Crystal, Symmetry, Functional, Result
Hf2CSe MAX phase, -, r2SCAN, second-order elastic constant C11 311 GPa; second-order elastic constant C12 86.4 GPa; second-order elastic constant C13 98.6 GPa; second-order elastic constant C33 330 GPa; second-order elastic constant C44 135 GPa
Na2AgAs, Cmcm, r2SCAN, second-order elastic constant C44 30.5 GPa; second-order elastic constant C55 10.0 GPa; second-order elastic constant C66 12.0 GPa